Compound & System & Functional & Remark & Result \\
\hline
SiO2(101) (α-cristobalite, single SiOH: 4.9 nm⁻²) & C atom (in C8H17FeN2; bonded to 2 N and C) of the adsorbed product of the step O-H* + Fe(iPr-amd)2 → O-Fe(iPr-amd)* + HiPr-amd (iPr-amd = N,N'-diisopropylacetamidinato), surface concentration Γ = 0.61 nm⁻² & r²SCAN ΔSCF on r²SCAN+rVV10 geometries & not checked against measurements; the product may have lower forms & C 1s initial-state shift vs. C bound to 4 H in CH4(g) 3.33 eV \\
clean m-HfO2(-111) & C atom (bonded to O, and to Hf of the surface) of intact adsorbed CO, surface concentration Γ = 0.76 nm⁻² & r²SCAN ΔSCF on r²SCAN+rVV10 geometries & not checked against measurements & initial-state component of the C 1s binding energy shift with respect to C bound to O in gaseous CO 1.13 eV \\
Ru(0001), with a full layer of H in fcc hollows & C atom (bonded to 2 H and 2 C; one of 2 alike) of intact adsorbed BuNH2, coverage 0.99 per nm² & r²SCAN ΔSCF on r²SCAN+rVV10 geometries & not checked against measurements & initial-state part of the C 1s shift (relative to C bonded to 2 H and 2 C in gaseous BuNH2, a mean over 2 such atoms, after adding the adsorbate-free surface's work function) 1.08 eV \\
clean (10-10)-oriented AlN surface & C atom (in C4F3; bonded to 2 C, and to N of the surface) of reacted hexafluorobutadiene (split into 3 × F (on Al) and C4F3 (on Al and N)), surface concentration Γ = 1.08 nm⁻² & r²SCAN ΔSCF on r²SCAN+rVV10 geometries & not checked against measurements; other products may be lower & initial-state part of the C 1s shift (relative to C bonded to 2 C and F in gaseous C4F6) -0.54 eV \\
pristine Si0.5Ge0.5(100) with buckled dimers in a p(2×2) arrangement & C atom (bonded to H and 2 O) of intact adsorbed HCOOH, surface concentration Γ = 0.82 nm⁻² & r²SCAN ΔSCF on r²SCAN+rVV10 geometries & not checked against measurements; one random arrangement of the alloy & ΔE_B^IS(C 1s) with respect to C bound to H and 2 O in gaseous HCOOH 2.30 eV \\
TiN(111) with NH adsorbed at 100% of the lattice positions that the next N atoms would occupy & C atom (in C2H6Al; bonded to 3 H and Al; one of 2 alike) of the adsorbed product of the step N-H* + AlMe3 → N-AlMe2* + CH4, surface concentration Γ = 1.08 nm⁻² & r²SCAN ΔSCF on r²SCAN+rVV10 geometries & not checked against measurements; an idealized termination; the product may have lower forms & initial-state part of the C 1s shift (relative to C bonded to 3 H and Al in gaseous AlMe3, after adding the adsorbate-free surface's work function) -1.43 eV \\